Simulation summary

According to PBEsol+D3, BiO₆SbSr₂ (space group #148) (external pressure of 8 GPa) (remark: doubtful) has a hole eff. mass (directional harmonic avg.) of 1.198 m_e.
According to GLLB-SC, TlAsP2S6 (space group P21) (remark: doubtful) has a hole eff. mass (directional harmonic avg.) of 2.372 m_e.
According to r2SCAN, Ag₂CdSe₃SiTe (space group #8) (external pressure of 1.5 GPa) has a hole eff. mass (directional harmonic avg.) of 0.792 m_e.
According to MVS, Cs₆OSe₂ (space group #164) (with the lattice vectors of Rb₆OSe₂) (remark: doubtful) has a hole eff. mass (directional harmonic avg.) of 3.041 m_e.
According to SG4, C₁₆H₄Cl₄N₄ (space group #2) (external pressure of 2 GPa) has a hole eff. mass (directional harmonic avg.) of 1.474 m_e.
According to PBEsol, Mg₂S₂Te₃Zn₃ (space group #160) (uniaxial strain ∥ [11̄00]: -2%) has a hole eff. mass (directional harmonic avg.) of 0.272 m_e, a ΔE vs. the undeformed cell of 1.935 meV/atom and a σ (uniaxial, tension positive) of -1.146 GPa.
At the r²SCAN+rVV10 level, C5FeS5 (space group C2/c) shows a hole eff. mass (directional harmonic avg.) of 2.015 m_e.
According to mBJ, Al₃BGaN₅ (space group #160) has a hole eff. mass (directional harmonic avg.) of 0.771 m_e.
According to r2SCAN, La₂O₆PbSr (space group #148) has a hole eff. mass (directional harmonic avg.) of 1.145 m_e, a polycrystalline shear modulus in the Voigt-Reuss-Hill approximation of 43.20 GPa, a modulus of elasticity (Hill average) of 110.9 GPa, a C11 of 187.9 GPa and a C12 of 86.33 GPa.
According to LDA, C₈H₆Se₂ (space group #14) (external pressure of 3 GPa) has a hole eff. mass (directional harmonic avg.) of 1.429 m_e.
At the HSE06+D3(BJ) level, C12H18Cd2Cl4N6Se2 (space group P-1) (remark: doubtful) shows a hole eff. mass (directional harmonic avg.) of 2.687 m_e.
According to HSE06, InKP₂S₇ (space group #5) (remark: doubtful) has a hole eff. mass (directional harmonic avg.) of 1.151 m_e.
At the HSE12s level, C₃H₃N₇S₃ (space group #2) (remark: doubtful) shows a hole eff. mass (directional harmonic avg.) of 6.978 m_e.
At the r²SCAN+D3(BJ) level, C10H6S2 (space group P-1) (at 1.5 GPa) (remark: doubtful) shows a hole eff. mass (directional harmonic avg.) of 2.446 m_e.
According to GAM, Cu2AlGaO4 (space group R-3m) (remark: doubtful) has a hole eff. mass (directional harmonic avg.) of 2.918 m_e.
At the PBEsol level, NbSe₄Y (space group #88) (remark: doubtful) shows a hole eff. mass (directional harmonic avg.) of 0.680 m_e.
According to TASK, Hf4SnS9Se (space group P3m1) has a hole eff. mass (directional harmonic avg.) of 0.367 m_e.
According to LDA, S₆SeTeZn₈ (space group #6) has a hole eff. mass (directional harmonic avg.) of 0.365 m_e.
At the r²SCAN+D4+SOC level, C14H9I (space group Pnma) (at 6 GPa) (remark: doubtful) shows a hole eff. mass (directional harmonic avg.) of 1.590 m_e.
At the r²SCAN+D3(BJ) level, ClHSZr (space group #160) shows a hole eff. mass (directional harmonic avg.) of 0.877 m_e.
According to PBEsol, Cl₅Fr₄IK₂ (space group #164) (external pressure of 2 GPa) has a hole eff. mass (directional harmonic avg.) of 1.465 m_e.
At the MS2 level, Al₃GaO₄ (space group #5) (biaxial ε_∥ = -1%, (001) plane) shows a hole eff. mass (directional harmonic avg.) of 1.054 m_e.
According to GFN1-xTB (tight binding), AsB₂P (space group #122) (uniaxial strain ∥ [001]: +1.6%) has a hole eff. mass (directional harmonic avg.) of 0.218 m_e, a ΔE vs. the undeformed cell of 2.518 meV/atom and a σ (uniaxial, tension positive) of 4.060 GPa.
At the HSE06 level, La₄O₈Pd (space group #65) (remark: doubtful) shows a hole eff. mass (directional harmonic avg.) of 2.608 m_e.